## hafnium(IV) oxide (Pca21), scandium substitutional on hafnium, charge 0, spin 1/2, about C1 symmetry, nucleus: O with 3 Hf at 2.03 to 2.21 Å, 2.59 Å from the atom with the most spin
DD-PBE0 on HSE06 geometries results
remark: a lower, rearranged state exists; the electron may be partly the host's own
isotropic hyperfine parameter a for ¹⁷O: -12.3 MHz
electron–nuclear dipolar coupling constant T for ¹⁷O (A∥ = A_iso + 2T): -14.6 MHz
quadrupolar coupling constant χ of oxygen-17: 2.08 MHz
Voronoi spin population of the atom: 0.084 electrons

## monoclinic zirconium(IV) oxide (P21/c), yttrium substitutional on zirconium next to a germanium substitutional on zirconium, charge 0, spin 1/2, about C1 symmetry, nucleus: O with 3 Zr at 2.12 to 2.18 Å and 1 O at 2.20 Å, with the most spin
PBEsol on HSE06 geometries results
remark: a lower, rearranged state exists
isotropic hyperfine parameter a for ¹⁷O: -40.9 MHz
electron–nuclear dipolar coupling constant T for ¹⁷O (A∥ = A_iso + 2T): -71.9 MHz
quadrupolar coupling constant χ of oxygen-17: -6.36 MHz
Voronoi spin population of the atom: 0.459 electrons

## hafnium zirconate (Pc), lanthanum substitutional on hafnium next to an aluminum substitutional on hafnium, polar orthorhombic phase, Hf and Zr in alternate (001) planes, charge -1, spin 1/2, about C1 symmetry, nucleus: O with 1 Al at 2.00 Å, 1 Hf at 2.08 Å, 1 O at 2.20 Å and 1 Zr at 2.22 Å, 2.2 Å from the atom with the most spin
r2SCAN on HSE06 geometries results
remark: this charge is never the stable one; in a test radical the isotropic part was over 25% off the all-electron value
isotropic hyperfine parameter a for ¹⁷O: -83.3 MHz
electron–nuclear dipolar coupling constant T for ¹⁷O (A∥ = A_iso + 2T): -58.6 MHz

## tetragonal strontium titanium trioxide, technetium substitutional on titanium, charge 0, spin 3/2, about C1 symmetry, nucleus: O with 2 Ti at 1.90 to 2.01 Å and 2 Sr at 2.67 to 2.70 Å, 4.3 Å from the atom with the most spin, mean of 4 alike
r2SCAN on HSE06 geometries results
remark: some of the distortion may be the host's own; in a test radical the isotropic part was over 25% off the all-electron value
isotropic hyperfine parameter a for ¹⁷O: -0.27 MHz
electron–nuclear dipolar coupling constant T for ¹⁷O (A∥ = A_iso + 2T): -0.37 MHz

## α-quartz GeO2 (P3121), Hf on Ge's site next to N on O's site, charge +1, spin 1, about C1 symmetry, nucleus: O with 1 Ge at 1.74 Å and 1 Hf at 1.92 Å, 2.76 Å from the atom with the most spin
PBEsol on HSE06 geometries results
isotropic hyperfine parameter a for ¹⁷O: -5.45 MHz
electron–nuclear dipolar coupling constant T for ¹⁷O (A∥ = A_iso + 2T): -4.67 MHz
quadrupolar coupling constant χ of oxygen-17: -4.59 MHz
Voronoi spin population of the atom: 0.059 electrons

## magnesium monoxide, sodium substitutional on magnesium next to a boron substitutional on magnesium, charge +1, spin 1/2, about C1 symmetry, nucleus: O with 6 Mg at 2.10 to 2.17 Å, 2.68 Å from the atom with the most spin
PBEsol on HSE06 geometries results
isotropic hyperfine parameter a for ¹⁷O: -9.94 MHz
electron–nuclear dipolar coupling constant T for ¹⁷O (A∥ = A_iso + 2T): -22.2 MHz
quadrupolar coupling constant χ of oxygen-17: -2.36 MHz
Voronoi spin population of the atom: 0.143 electrons

## cubic yttrium sesquioxide, yttrium vacancy defect next to a germanium substitutional on yttrium, charge -1, spin 1/2, on the Y site with 6 O at a mean 2.28 Å and the Y site with 6 O at a mean 2.28 Å, about C1 symmetry, nucleus: O with 4 Y at 2.20 to 2.33 Å, 2.89 Å from the atom with the most spin
r2SCAN on HSE06 geometries results
remark: this charge is never the stable one; in a test radical the isotropic part was over 25% off the all-electron value
isotropic hyperfine parameter a for ¹⁷O: -9.00 MHz
electron–nuclear dipolar coupling constant T for ¹⁷O (A∥ = A_iso + 2T): -6.45 MHz

## α-Al2O3 (R-3c), Ga on Al's site next to Mg on Al's site, charge 0, spin 1/2, about C1 symmetry, nucleus: O with 3 Al at 1.86 to 1.95 Å and 1 Ga at 2.08 Å, 2.54 Å from the atom with the most spin
r2SCAN on HSE06 geometries results
remark: in a test radical the isotropic part was over 25% off the all-electron value
isotropic hyperfine parameter a for ¹⁷O: -8.61 MHz
electron–nuclear dipolar coupling constant T for ¹⁷O (A∥ = A_iso + 2T): -9.88 MHz